First-principles data

1. Si dangling bond with C, C, N back bonds plus an extra O, near the interface of nitrided SiO2 and 4H-SiC(11-20), 0.7 Å into the 4H-SiC from interface 2: HISS (remark: one site in one model; the site was built around H, so may be tight; a lower structure may be missing; not checked against measurements) ΔE_pass (molecular O2 reference, EF at 4H-SiC midgap, negative if exothermic) -2.91 eV, passivation reaction energy (negative if exothermic) from H2O, releasing H2 (Fermi level at mid-gap of 4H-SiC) -0.15 eV